At the HSE06-D3(BJ) on r2SCAN+rVV10 geometries level, one HCl molecule on free-standing monolayer h-BN with a triangular 16-atom hole (ten B and six N) whose 12 rim atoms are replaced by O (the relaxed defect's two sides differ, and one is called the upper, in its physisorption well on the upper side) shows a theoretical gap between the filled and empty levels at Γ (in a periodic sheet of 112 atoms) of 6.07 eV.
At the HSE06-D3(BJ) on r2SCAN+rVV10 geometries level, one Si atom on free-standing monolayer 1H-WSe2 with two Se vacancies, one in each face and as close as they can be (where it lands) (remark: bonds of the sheet break open) shows a theoretical gap between the filled and empty levels at Γ (in a periodic sheet of 79 atoms) of 1.57 eV.